DFT results

formula  symmetry  system  method  electron-phonon coupling constant λ  mean free path l_e of conduction electrons at 300 K [nm]  measured
α-Zr  P63/mmc  +3% shear strain between [11-20] and [0001]  r2SCAN  0.571  3.623  Zr (hcp, P63/mmc): electron–phonon coupling constant 0.41 (by McMillan's formula, Coulomb pseudopotential taken as 0.13)